Computed values

Au4 Ba2 Bi3 Sn1 [P-4m2] was studied in r²SCAN+rVV10, where its lightness (L*) equals 78, its a* equals 0.00, its colour coordinate b* equals 5 and its colour coordinate C* (CIELAB) equals 5. Within DFT (r2SCAN), In3 Sc2 Zn3 [P-6m2] is found to have a lightness (L*) of 82, an a* of 0.00, a colour coordinate b* of 6 and a colour coordinate C* (CIELAB) of 6. Within DFT (r2SCAN), ScPdZn2 [Cmcm] is found to have a lightness (L*) of 81, an a* of -3, a colour coordinate b* of 2 and a colour coordinate C* (CIELAB) of 4. Within DFT (r2SCAN), Ag1 Sr1 [Pnma] is found to have a lightness (L*) of 82, an a* of 5, a colour coordinate b* of 0.00 and a colour coordinate C* (CIELAB) of 5. Within DFT (r2SCAN), Ir2 Ti3 Zn3 [P-62m] is found to have a lightness (L*) of 80, an a* of 1, a colour coordinate b* of 4 and a colour coordinate C* (CIELAB) of 4. Within DFT (r2SCAN), Pt1 Ti1 Zn2 [P21/m] is found to have a lightness (L*) of 78, an a* of 2, a colour coordinate b* of 10 and a colour coordinate C* (CIELAB) of 10. Within DFT (r2SCAN), Cu2 Pt1 Zn4 [I4/mmm] is found to have a lightness (L*) of 85, an a* of -2, a colour coordinate b* of 14 and a colour coordinate C* (CIELAB) of 14. Within DFT (r2SCAN), Fe1 Mn1 Ti2 [P4/mmm] is found to have a lightness (L*) of 73, an a* of 1, a colour coordinate b* of -2 and a colour coordinate C* (CIELAB) of 2. Within DFT (r2SCAN), Se4 Zn1 Zr2 [Fd-3m] is found to have a lightness (L*) of 58, an a* of -14, a colour coordinate b* of -3 and a colour coordinate C* (CIELAB) of 14. Within DFT (r2SCAN), Co3 Ir1 [Pmm2] is found to have a lightness (L*) of 85, an a* of 0.00, a colour coordinate b* of -1 and a colour coordinate C* (CIELAB) of 1. Ga1 Os1 Th1 Y1 [Amm2] was studied in DFT (r2SCAN), where its lightness (L*) equals 79, its a* equals -1, its colour coordinate b* equals 2 and its colour coordinate C* (CIELAB) equals 2. Within DFT (r2SCAN), Cu2SnGeAs4 [I-4] is found to have a lightness (L*) of 62, an a* of 2, a colour coordinate b* of -4 and a colour coordinate C* (CIELAB) of 4. Within DFT (r2SCAN), Mo6 S8 Sm1 [R-3] is found to have a lightness (L*) of 73, an a* of -1, a colour coordinate b* of 4 and a colour coordinate C* (CIELAB) of 4. Ga2 Ge1 Hf1 [I4/mmm] was studied in DFT (r2SCAN), where its lightness (L*) equals 84, its a* equals 0.00, its colour coordinate b* equals -1 and its colour coordinate C* (CIELAB) equals 1. Within DFT (r2SCAN), Sc3GaB4 [Pmmm] is found to have a lightness (L*) of 69, an a* of -1, a colour coordinate b* of -2 and a colour coordinate C* (CIELAB) of 2. Nb2 P5 [Pnma] was studied in DFT (r2SCAN), where its lightness (L*) equals 73, its a* equals 0.00, its colour coordinate b* equals 0.00 and its colour coordinate C* (CIELAB) equals 0.00.